Calculated properties

F-passivated 2×1 Si(100) surface with each dimer atom capped by a single F, one impact of a neutral 25 eV Cl atom, normal incidence, aim point 0.1 Å from the highest-lying Si, line–atom distances 0.59 Å (F, 1.5 Å above top) and 0.10 Å (Si, at top), 0 K slab, depth = distance below the highest host atom, negative when above; r²SCAN molecular dynamics (remark: one trajectory, not a mean); projectile's kinetic energy 34.1 fs into the simulation: 8.33 eV; projectile's kinetic energy 44.4 fs into the simulation: 5.32 eV; projectile's kinetic energy 140.9 fs into the simulation: 0.31 eV; projectile's kinetic energy 251.8 fs into the simulation: 1.69 eV; projectile's kinetic energy 338 fs into the simulation: 0.11 eV; projectile's kinetic energy 456.8 fs into the simulation: 0.80 eV